Calculated properties

According to HSE12, the neutral Va_{Ba} defect in AuBa₂Te₂F₂ (P4̄m2, no. 115) (periodic cell with 28 atoms) has a D(E) averaged from about 0.4 eV below to about 0.4 eV above E_F of 0.374 states/eV per atom.

At the hybrid DFT (HSE06) level, the neutral Va_{O} defect (6-fold site) in MoY₂Ba₃O₉ (P3̄m1, no. 164) (30-atom supercell, elemental reference states) (remark: doubtful: it includes the strain energy of another functional's geometry) shows a defect formation enthalpy ΔH_f of 5.09 eV.

At the DFT (PBEsol) level, a neutral B interstitial in MoCuAl10 (P-1) (36-atom cell, from the pure elements) shows a defect formation enthalpy ΔH_f of 0.90 eV.

At the MACE-MPA-0 (machine-learned potential) level, the neutral Va_{P} defect (site 1 of 5) in Al₅Ga₃P₅As₃ (Cm, no. 8) (32-atom supercell, elemental reference states) shows a defect formation enthalpy ΔH_f of 3.01 eV.